DFT results

formula & space group & method & shear modulus of elasticity [GPa] & Young modulus [GPa] \\
\hline
CoMg$_3$O$_4$ & R-3m, No. 166 & r2SCAN+U & 118 & 288 \\
Li$_3$N$_{12}$Zr$_8$ & Cmmm, No. 65 & r²SCAN & 106 & 267 \\
Re$_3$TiW$_6$ & P4/mmm, No. 123 & r²SCAN & 161 & 413 \\
HfO$_3$V & Cmcm, No. 63 & r2SCAN+U & 98 & 250 \\